A (101)-oriented surface of tetragonal MnNi4Zn3 intermetallic in I4/mmm (slab: large) was studied in learned potential, on a structure that it relaxed and DFT didn't, where its adsorption energy of H by a learned potential, on a structure that it relaxed and DFT didn't equals -0.655 eV, its adsorption energy of CO by a learned potential, on a structure that it relaxed and DFT didn't equals -1.37 eV and its adsorption energy of H less that of CO by a learned potential, on a structure that it relaxed and DFT didn't equals 0.72 eV.
Within learned potential, on a structure that it relaxed and DFT didn't, a (001)-oriented surface of tetragonal Ta2NbAu2 intermetallic in I4/mmm is found to have an adsorption energy of H by a learned potential, on a structure that it relaxed and DFT didn't of -0.14 eV, an adsorption energy of CH3 by a learned potential, on a structure that it relaxed and DFT didn't of 0.85 eV and an adsorption energy of H less that of CH3 by a learned potential, on a structure that it relaxed and DFT didn't of -0.99 eV.
A (001)-oriented surface of monoclinic yttrium cobalt ruthenium boride (Y2Co3Ru3B4) in P2/m was studied in learned potential, on a structure that it relaxed and DFT didn't, where its adsorption energy of H by a learned potential, on a structure that it relaxed and DFT didn't equals -0.96 eV.
The (210) surface of SrNi10P6 in Pnma (slab: large) was studied in learned potential, on a structure that it relaxed and DFT didn't, where its adsorption energy of H by a learned potential, on a structure that it relaxed and DFT didn't equals -0.604 eV.
The (11-1) surface of Fe9Ir3B4 in Pm (slab: large) was studied in learned potential, on a structure that it relaxed and DFT didn't, where its adsorption energy of H by a learned potential, on a structure that it relaxed and DFT didn't equals -0.71 eV, its adsorption energy of CO by a learned potential, on a structure that it relaxed and DFT didn't equals -1.928 eV and its adsorption energy of H less that of CO by a learned potential, on a structure that it relaxed and DFT didn't equals 1.22 eV.
Within learned potential, on a structure that it relaxed and DFT didn't, the (111) surface of Hf2CuGa3 in Cm (slab: large) is found to have an adsorption energy of H by a learned potential, on a structure that it relaxed and DFT didn't of -0.55 eV, an adsorption energy of N by a learned potential, on a structure that it relaxed and DFT didn't of -1.48 eV and an adsorption energy of H less that of N by a learned potential, on a structure that it relaxed and DFT didn't of 0.92 eV.
Within learned potential, on a structure that it relaxed and DFT didn't, a (001)-oriented surface of tetragonal FeNi4Zn3 intermetallic in P4/mmm (slab: large) is found to have an adsorption energy of H by a learned potential, on a structure that it relaxed and DFT didn't of -0.358 eV, an adsorption energy of CO by a learned potential, on a structure that it relaxed and DFT didn't of -1.25 eV and an adsorption energy of H less that of CO by a learned potential, on a structure that it relaxed and DFT didn't of 0.89 eV.
Within learned potential, on a structure that it relaxed and DFT didn't, a (100)-oriented surface of monoclinic niobium sulfide (Nb25S48) in Cm is found to have an adsorption energy of H by a learned potential, on a structure that it relaxed and DFT didn't of -0.27 eV.
Within learned potential, on a structure that it relaxed and DFT didn't, a (100)-oriented surface of rock-salt HfN is found to have an adsorption energy of H by a learned potential, on a structure that it relaxed and DFT didn't of -0.49 eV, an adsorption energy of OH by a learned potential, on a structure that it relaxed and DFT didn't of -1.87 eV and an adsorption energy of H less that of OH by a learned potential, on a structure that it relaxed and DFT didn't of 1.38 eV.
Within learned potential, on a structure that it relaxed and DFT didn't, a (114)-oriented surface of orthorhombic manganese palladium germanide (MnPd3Ge2) in Pnma is found to have an adsorption energy of H by a learned potential, on a structure that it relaxed and DFT didn't of -0.36 eV.
Within learned potential, on a structure that it relaxed and DFT didn't, a (110)-oriented surface of Heusler SnFeCo2 (slab: large) is found to have an adsorption energy of H by a learned potential, on a structure that it relaxed and DFT didn't of -0.69 eV, an adsorption energy of Cl by a learned potential, on a structure that it relaxed and DFT didn't of -1.74 eV and an adsorption energy of H less that of Cl by a learned potential, on a structure that it relaxed and DFT didn't of 1.05 eV.
A (010)-oriented surface of orthorhombic HfBeBi intermetallic in Cmcm was studied in learned potential, on a structure that it relaxed and DFT didn't, where its adsorption energy of H by a learned potential, on a structure that it relaxed and DFT didn't equals 0.06 eV, its adsorption energy of O by a learned potential, on a structure that it relaxed and DFT didn't equals -0.15 eV and its adsorption energy of H less that of O by a learned potential, on a structure that it relaxed and DFT didn't equals 0.20 eV.
The (0001) surface of Ca2Co2I in P63/mmc (slab: large) was studied in learned potential, on a structure that it relaxed and DFT didn't, where its adsorption energy of H by a learned potential, on a structure that it relaxed and DFT didn't equals -0.43 eV, its adsorption energy of S by a learned potential, on a structure that it relaxed and DFT didn't equals -1.92 eV and its adsorption energy of H less that of S by a learned potential, on a structure that it relaxed and DFT didn't equals 1.49 eV.
Within learned potential, on a structure that it relaxed and DFT didn't, the (10-10) surface of Nb3S4 in P63/m is found to have an adsorption energy of H by a learned potential, on a structure that it relaxed and DFT didn't of -1.03 eV.
Within learned potential, on a structure that it relaxed and DFT didn't, a (114)-oriented surface of tetragonal TaNi3Pt4 intermetallic in I4/mmm (slab: large) is found to have an adsorption energy of H by a learned potential, on a structure that it relaxed and DFT didn't of -0.54 eV, an adsorption energy of S by a learned potential, on a structure that it relaxed and DFT didn't of -2.16 eV and an adsorption energy of H less that of S by a learned potential, on a structure that it relaxed and DFT didn't of 1.62 eV.
The (100) surface of Fe4Ir in I4/m (slab: large) was studied in learned potential, on a structure that it relaxed and DFT didn't, where its adsorption energy of H by a learned potential, on a structure that it relaxed and DFT didn't equals -0.58 eV, its adsorption energy of CO by a learned potential, on a structure that it relaxed and DFT didn't equals -1.68 eV and its adsorption energy of H less that of CO by a learned potential, on a structure that it relaxed and DFT didn't equals 1.10 eV.
Within learned potential, on a structure that it relaxed and DFT didn't, a (021)-oriented surface of orthorhombic manganese titanium oxide (MnTi2O4) in Pnnm (slab: large) is found to have an adsorption energy of H by a learned potential, on a structure that it relaxed and DFT didn't of -0.60 eV, an adsorption energy of O by a learned potential, on a structure that it relaxed and DFT didn't of 0.97 eV and an adsorption energy of H less that of O by a learned potential, on a structure that it relaxed and DFT didn't of -1.57 eV.
The (110) surface of MoPt2 in Immm (slab: large) was studied in learned potential, on a structure that it relaxed and DFT didn't, where its adsorption energy of H by a learned potential, on a structure that it relaxed and DFT didn't equals -0.55 eV, its adsorption energy of CH3 by a learned potential, on a structure that it relaxed and DFT didn't equals 0.28 eV and its adsorption energy of H less that of CH3 by a learned potential, on a structure that it relaxed and DFT didn't equals -0.84 eV.
Within learned potential, on a structure that it relaxed and DFT didn't, the (101) surface of ScPtGe in Pnma (slab: large) is found to have an adsorption energy of H by a learned potential, on a structure that it relaxed and DFT didn't of -0.46 eV, an adsorption energy of CH3 by a learned potential, on a structure that it relaxed and DFT didn't of 0.29 eV and an adsorption energy of H less that of CH3 by a learned potential, on a structure that it relaxed and DFT didn't of -0.76 eV.
A (001)-oriented surface of orthorhombic BaPt2Al intermetallic in Pmmn was studied in learned potential, on a structure that it relaxed and DFT didn't, where its adsorption energy of H by a learned potential, on a structure that it relaxed and DFT didn't equals -0.24 eV.
Within learned potential, on a structure that it relaxed and DFT didn't, a (113)-oriented surface of tetragonal Fe5Ni7 intermetallic in P4/mmm (slab: large) is found to have an adsorption energy of H by a learned potential, on a structure that it relaxed and DFT didn't of -0.58 eV, an adsorption energy of S by a learned potential, on a structure that it relaxed and DFT didn't of -2.06 eV and an adsorption energy of H less that of S by a learned potential, on a structure that it relaxed and DFT didn't of 1.48 eV.
Within learned potential, on a structure that it relaxed and DFT didn't, a (001)-oriented surface of tetragonal NdIr2Al2 intermetallic in P4/nmm is found to have an adsorption energy of H by a learned potential, on a structure that it relaxed and DFT didn't of -0.77 eV.
A (0001)-oriented surface of hexagonal Sb2Te in P-3m1 (slab: large) was studied in learned potential, on a structure that it relaxed and DFT didn't, where its adsorption energy of H by a learned potential, on a structure that it relaxed and DFT didn't equals 0.89 eV.
Within learned potential, on a structure that it relaxed and DFT didn't, a (10-11)-oriented surface of hexagonal manganese palladium germanide (MnPdGe) in P-62m is found to have an adsorption energy of H by a learned potential, on a structure that it relaxed and DFT didn't of -0.21 eV.